LDA gives Ir₅RuMoTa (Pmm2) a DOS near EF (about ±0.2 eV) of 0.521 states/eV per atom.
LDA gives NbCrF₆ (P4/mmm) (FM state) a DOS near EF (about ±0.2 eV) of 0.398 states/eV per atom, a spin polarisation in the vicinity of the Fermi level of -15.17 % and a largest local spin magnetic moment μ_spin of 2.943 Bohr magnetons.
LDA gives V₃Zr (P4/nmm) a DOS near EF (about ±0.2 eV) of 1.405 states/eV per atom.
revTPSS gives AlFe₂BiO₆ (P4/mmm) a DOS near EF (about ±0.2 eV) of 0.445 states/eV per atom, a spin polarisation in the vicinity of the Fermi level of -37.53 % and a largest local spin magnetic moment μ_spin of 2.715 Bohr magnetons.
vdW-DF2 gives NiPdSi (P4/nmm) (constrained to the PdNiGe lattice) a DOS near EF (about ±0.2 eV) of 0.210 states/eV per atom.
WC predicts that WIrCoCu (F-43m) (remark: doubtful) has a DOS near EF (about ±0.2 eV) of 0.575 states/eV per atom and a largest local spin magnetic moment μ_spin of 0.935 Bohr magnetons.
r2SCAN gives NdYIn2Al4 (P4/mmm) a DOS near EF (about ±0.2 eV) of 0.509 states/eV per atom, a spin polarisation in the vicinity of the Fermi level of 17.92 %, a modulus of rigidity (Hill average) of 56.58 GPa, an aggregate Young's modulus Y (VRH) of 133.1 GPa, an elastic constant C11 of 141.4 GPa and an elastic constant C12 of 36.52 GPa.
r²SCAN+rVV10 predicts that Ga₂SeTe₂ (R3̄m) (constrained to the Sb₂SeTe₂ lattice) has a DOS near EF (about ±0.2 eV) of 0.482 states/eV per atom.
OFR2 predicts that AuHf₃N (Pm3̄m) has a DOS near EF (about ±0.2 eV) of 0.517 states/eV per atom.
PBEsol gives Ta3Zr2Fe2 (C2/m) (+2.4% biaxial strain in the (001) plane) a DOS near EF (about ±0.2 eV) of 1.014 states/eV per atom, a strain energy per atom of 8.528 meV atom⁻¹ and a mean in-plane stress σ∥ (positive = tensile) of 2.728 GPa.
HSE06 predicts that CuRuMg₂ (P4/mmm) has a DOS near EF (about ±0.2 eV) of 0.309 states/eV per atom and an avg. Fermi velocity vF of 6.006 10⁵ m/s.
r2SCAN gives Ta3Ir4Ti (P4/mmm) a DOS near EF (about ±0.2 eV) of 0.670 states/eV per atom.